First-principles data

Crystal, Space group, Case, Theory, Remark, Result
bare W(110), -, "surface W atom (bonded to 10 W, and to O of the adsorbate; 0.1 Å above the adsorbate-free surface's top heavy atom; one of 3 alike) beside intact adsorbed acetic acid, coverage 0.88 per nm²", RPBE ΔSCF on r2SCAN+rVV10 geometries, "its lab check passed, but had no case like this; at best metastable, as a reacted form is lower", Fermi-referenced W 4f7/2 XPS binding energy calibrated to a single measured peak 31.39 eV; ΔBE(W 4f7/2) vs. the substrate peak 0.00 eV
4H-SiC, P63mc, "Co on Si's site, 4H polytype, charge -1, spin 2, on the hexagonal site of Si, about Cs symmetry, nucleus: C with 4 Si at 1.88 to 1.89 Å, 4.75 Å from the atom with the most spin, mean of 3 alike", HSE06, the ground state is unsure, smallest-magnitude principal component of the carbon-13 HFC tensor 2.29 MHz; intermediate-magnitude principal value of the ¹³C hyperfine tensor 2.33 MHz; ¹³C hyperfine principal value Azz (largest in magnitude) 4.06 MHz; core polarisation term of the ¹³C isotropic HFCC -0.42 MHz
gas-phase abstraction Co(tmeda)Cl2 + H → Co(tmeda)Cl + HCl, -, tmeda: tetramethylethylenediamine, ωB97M-V//ωB97X-D3(BJ), this method missed its lab check on activation energies; the saddle lies below the separated products, "ΔH‡ (298 K, triplet path, vs. separated reactants) -52.9 kJ mol⁻¹"
the aqueous cleavage of the Si-Si bond of Si(SiH3)2(OH)-SiH3 (a cluster model of silicon) by water (helped by H3PO4), -, "3 further explicit waters, etchant at 1 mol/L, direct path with no adduct", ωB97M-V/C-PCM//B3LYP-D4, this method missed its lab check; a structure keeps a stray imaginary mode, G(reactant complex) − G(separated reactants) at 25 °C 17.1 kJ mol⁻¹
CHC(O)CCO* fragmentation step giving CHC(C)O* + CO* on an Ir(211) slab, -, -, RPBE//rev-vdW-DF2, -, activation energy from the adsorbed reactant 0.45 eV
O DB with three Hf back bonds near the amorphous HfO2/monolayer WS2 interface, -, "1.4 Å into the amorphous HfO2 from interface 2, total charge 0, reaction: O-H + H′2 → O-H′ + HH′", RPBE + transition-state theory with a kT/h prefactor, "one path at one site in one model; more than one step, with one saddle converged; not checked against measurements", log10(kf/s⁻¹) with zero-point energy correction at 125 °C 1.0; log10(kf/s⁻¹) with zero-point energy correction at 400 °C 6.1; decadic logarithm of the ZPVE-corrected rate constant of the reverse reaction in s⁻¹ at 125 °C 1.2; decadic logarithm of the ZPVE-corrected rate constant of the reverse reaction in s⁻¹ at 400 °C 6.2
low-k organosilicate glass (SiCOH) with a 1:1 CH3:Si ratio (Si22C22O33H66 supercell), -, "reaction Si-CH3 + NH3 → Si-NH2 + CH4 of one molecule with one Si-CH3 bond, single typical site: bond length 1.85 Å, Si under attack with 3 O and 1 C neighbors, departing C with 3 H and 1 Si neighbors and angles to the bond of 110°, 111° and 112°", r2SCAN+rVV10, not checked against measurements; the glass is a bond-switching model, pre-reaction complex (PRC) formation energy from the free gas molecule and the empty glass host 0.07 eV
gas-phase reaction SiI3N(C(CH3)(NCH(CH3)2))(CH(CH3)2) → CH3CH(CH3)NC(CH3)NC(CH3)CH3 + SiHI3, -, -, transition-state theory on ωB97M(2)//PBE0-D3(BJ) with Lindemann falloff, the same calculation in ωB97M-V missed its lab check on main-group rates, log10 k (s⁻¹) at 300 °C in 100 Pa N2 -6.5